Computed values

| formula | system | theory | remark | result |
|---|---|---|---|---|
| a-In-Zn-O (cation ratio In:Zn = 1:1) | O atom (bonded to 2 In and 1 Zn; 3.93 Å from the defect) at an O vacancy with one H 2.3 Å away (charge -1; as H on metal; the missing O was bonded to 1 In and 3 Zn; the metals nearest to the vacant site are In at 1.5 Å, Zn at 1.7 Å, Zn at 1.9 Å, Zn at 2.4 Å and Zn at 3.4 Å) | LAK on r²SCAN geometries | such values missed their lab check; a learned potential made the glass; it may ionize in a larger cell; metals trap two of the electrons, and in HSE06 such forms are almost never as stable as charge +1 | nuclear quadrupole coupling constant C_Q of ¹⁷O -3.59 MHz |
| amorphous In-Ga-Zn-O (In:Ga:Zn = 2:1:1) | O atom (neighbours Ga at 1.82 Å (which has 4 O), In at 2.25 Å (6 O), In at 2.31 Å (6 O), In at 2.39 Å (6 O); 2.19 Å from the defect) at an O vacancy (charge +2; the missing O was bonded to 2 In and 1 Ga; nearest metals In at 2.0 Å, In at 2.3 Å, Ga at 2.5 Å, In at 3.1 Å and In at 3.4 Å) | HSE06 on r²SCAN geometries | such values missed their lab check; a learned potential made the glass; includes a lasting rearrangement of the glass | nuclear quadrupole coupling constant C_Q of ¹⁷O -3.61 MHz; electric field gradient asymmetry parameter 0.71 |
| a-In-Zn-O (cation ratio In:Zn = 2:1) | O atom (bonded to 3 In and 1 Zn; 3.08 Å from the defect) at interstitial H (charge -1; as a hydroxyl; nearest metals Zn at 2.4 Å, Zn at 2.7 Å, Zn at 2.7 Å, In at 2.8 Å and In at 2.9 Å) | r2SCAN meta-GGA | such values missed their lab check; a learned potential made the glass; it may ionize in a larger cell; metals trap two of the electrons, and in HSE06 such forms are almost never as stable as charge +1; includes a lasting rearrangement of the glass | nuclear quadrupole coupling constant C_Q of ¹⁷O 2.70 MHz; electric field gradient asymmetry parameter 0.30 |
| amorphous In-Ga oxide (In:Ga = 2:1) | O atom (bonded to 2 In and 2 Ga; 3.57 Å from the defect) at an O vacancy (charge +2; the missing O was bonded to 2 In and 1 Ga; nearest metals Ga at 2.0 Å, In at 2.2 Å, In at 2.6 Å, In at 3.0 Å and Ga at 3.4 Å) | HSE06 on r²SCAN geometries | such values missed their lab check; a learned potential made the glass | nuclear quadrupole coupling constant C_Q of ¹⁷O 3.09 MHz |
| a-Ga-Zn-O (cation ratio Ga:Zn = 5:1) | O atom (bonded to 3 Ga at 1.85 to 1.99 Å), sample 5, generated by quenching, no defect introduced | HSE06 on r²SCAN geometries | such values missed their lab check; a learned potential made the glass | nuclear quadrupole coupling constant C_Q of ¹⁷O 6.48 MHz |
| amorphous In-Ga-Zn-O (In:Ga:Zn = 1:4:1) | O atom (bonded to 1 In and 2 Ga; 1.92 Å from the defect) at an O vacancy with one H 2.5 Å away (charge +1; as H on metal; the missing O was bonded to 3 Ga; the metals nearest to the vacant site are Ga at 1.8 Å, Ga at 2.2 Å, Ga at 2.3 Å, Zn at 2.8 Å and Ga at 3.1 Å) | HSE06 on r²SCAN geometries | such values missed their lab check; a learned potential made the glass | nuclear quadrupole coupling constant C_Q of ¹⁷O 5.83 MHz |
| a-Ga-Zn-O (cation ratio Ga:Zn = 2:1) | O atom (bonded to 1 Ga and 2 Zn; 2.46 Å from the defect) at an O vacancy holding two H (charge +2; as one H on metal and a hydroxyl; the missing O was bonded to 2 Ga and 1 Zn; nearest metals Ga at 1.8 Å, Ga at 1.9 Å, Zn at 3.2 Å, Ga at 3.4 Å and Ga at 3.5 Å) | LAK on r²SCAN geometries | such values missed their lab check; a learned potential made the glass | nuclear quadrupole coupling constant C_Q of ¹⁷O 4.42 MHz |
| amorphous In-Ga-Zn-O (In:Ga:Zn = 1:3:6) | O atom (bonded to 1 In and 3 Zn; 3.11 Å from the defect) at an O vacancy holding one H (charge +1; as H on metal; the missing O was bonded to 4 Zn; nearest metals Zn at 1.8 Å, Zn at 2.1 Å, Zn at 2.7 Å, Zn at 2.8 Å and Ga at 3.5 Å) | HSE06 on r²SCAN geometries | such values missed their lab check; a learned potential made the glass; the sign means little, as η is near 1 | nuclear quadrupole coupling constant C_Q of ¹⁷O -1.61 MHz |